{"compound": "TiSeS", "system": "two-dimensional crystal", "method": "PBE", "mean nearest-neighbour (NN) spacing [Å]": 2.461, "thickness excluding van der Waals radii [Å]": 3.341, "lattice constant a [Å]": 3.416, "cell parameter along the b axis [Å]": 5.910, "average distance from S to its 3 nearest neighbors [Å]": 2.437, "average distance from Se to its 3 nearest neighbors [Å]": 2.600}
{"compound": "(110) zinc-blende ZnSe surface", "space_group": "F-43m, cubic", "system": "6.1 Å film", "method": "PBE", "mean nearest-neighbour (NN) spacing [Å]": 2.433, "vertical distance between the film's topmost and bottommost nuclei [Å]": 4.349, "minimum nearest-neighbour distance [Å]": 2.414}
{"compound": "α-ZrSi", "space_group": "Pnma", "system": "(010) surface, 9.5 Å film", "method": "PBE", "mean nearest-neighbour (NN) spacing [Å]": 2.566, "vertical distance between the film's topmost and bottommost nuclei [Å]": 7.714, "minimum nearest-neighbour distance [Å]": 2.416}
{"compound": "(110) TlPbI3 surface", "space_group": "Cmcm, orthorhombic", "system": "13.1 Å film", "method": "r2SCAN", "mean nearest-neighbour (NN) spacing [Å]": 3.181, "vertical distance between the film's topmost and bottommost nuclei [Å]": 11.95, "minimum nearest-neighbour distance [Å]": 3.032}
{"compound": "galena (PbS)", "system": "(001) surface plane, 5.9 Å film", "method": "r2SCAN", "mean nearest-neighbour (NN) spacing [Å]": 2.657, "vertical distance between the film's topmost and bottommost nuclei [Å]": 2.854, "minimum nearest-neighbour distance [Å]": 2.657}
{"compound": "LiBaBi", "space_group": "P-6m2", "system": "(11-20) surface, 7.3 Å film", "method": "PBEsol", "mean nearest-neighbour (NN) spacing [Å]": 2.951, "vertical distance between the film's topmost and bottommost nuclei [Å]": 4.852, "minimum nearest-neighbour distance [Å]": 2.676}
{"compound": "(100) YSc2InN4 surface", "space_group": "I-4m2, tetragonal", "system": "7.0 Å film", "method": "PBE", "mean nearest-neighbour (NN) spacing [Å]": 2.236, "vertical distance between the film's topmost and bottommost nuclei [Å]": 4.746, "minimum nearest-neighbour distance [Å]": 2.169}
{"compound": "(001) Zr3VO8 surface", "space_group": "Immm, orthorhombic", "system": "3.4 Å film", "method": "PBE", "mean nearest-neighbour (NN) spacing [Å]": 1.973, "vertical distance between the film's topmost and bottommost nuclei [Å]": 2.435, "minimum nearest-neighbour distance [Å]": 1.862}
{"compound": "(100) AlB2N3 surface", "space_group": "Imm2, orthorhombic", "system": "5.5 Å film", "method": "PBE", "mean nearest-neighbour (NN) spacing [Å]": 1.558, "vertical distance between the film's topmost and bottommost nuclei [Å]": 4.161, "minimum nearest-neighbour distance [Å]": 1.462}
{"compound": "(10-10) hexagonal LaCl3 surface", "space_group": "P63/m, hexagonal", "system": "13.2 Å film", "method": "PBE", "mean nearest-neighbour (NN) spacing [Å]": 2.936, "vertical distance between the film's topmost and bottommost nuclei [Å]": 12.00, "minimum nearest-neighbour distance [Å]": 2.878}
{"compound": "(100) LaSi2NbO8 surface", "space_group": "I-4m2, tetragonal", "system": "6.9 Å film", "method": "PBEsol", "mean nearest-neighbour (NN) spacing [Å]": 1.730, "vertical distance between the film's topmost and bottommost nuclei [Å]": 5.991, "minimum nearest-neighbour distance [Å]": 1.581}
{"compound": "Ta2ZnS4", "space_group": "P-3m1, trigonal", "system": "two-dimensional crystal, 2 layers", "method": "PBE+D3(BJ)", "mean nearest-neighbour (NN) spacing [Å]": 2.474, "thickness excluding van der Waals radii [Å]": 21.35, "avg. interlayer spacing [Å]": 12.05}
{"compound": "(10-10) NiPt surface", "space_group": "R-3m, rhombohedral", "system": "5.5 Å film", "method": "PBE", "mean nearest-neighbour (NN) spacing [Å]": 2.535, "vertical distance between the film's topmost and bottommost nuclei [Å]": 4.638, "minimum nearest-neighbour distance [Å]": 2.460}
{"compound": "(0001) LiFe6Ge4 surface", "space_group": "R-3m, rhombohedral", "system": "6.4 Å film", "method": "PBEsol", "mean nearest-neighbour (NN) spacing [Å]": 2.464, "vertical distance between the film's topmost and bottommost nuclei [Å]": 5.107, "minimum nearest-neighbour distance [Å]": 2.432}
{"compound": "(110) rock-salt LiCl surface", "space_group": "Fm-3m, cubic", "system": "9.1 Å film", "method": "PBE", "mean nearest-neighbour (NN) spacing [Å]": 2.450, "vertical distance between the film's topmost and bottommost nuclei [Å]": 7.321, "minimum nearest-neighbour distance [Å]": 2.372}
{"compound": "(100) rutile CrO2 surface", "space_group": "P42/mnm, tetragonal", "system": "4.4 Å film", "method": "PBEsol", "mean nearest-neighbour (NN) spacing [Å]": 1.780, "vertical distance between the film's topmost and bottommost nuclei [Å]": 3.866, "minimum nearest-neighbour distance [Å]": 1.775}